Crystal, System, Method, CN_eff(Y), "d_mean(Y), bond length [Å]", CN_eff(Zr), "d_mean(Zr), bond length [Å]", CN_eff(O), "d_mean(O), bond length [Å]"
"Pca2₁ ZrO2 with 12.5% Y on cation sites, compensated by vacancies on 3.12% of O sites", "on a (001) polar-phase template at 0% epitaxial strain, in its own energetically favored orientation, one Zr28Y4O62 quasirandom configuration", r²SCAN+rVV10, 6.8, 2.297, 6.5, 2.137, 3.3, 2.149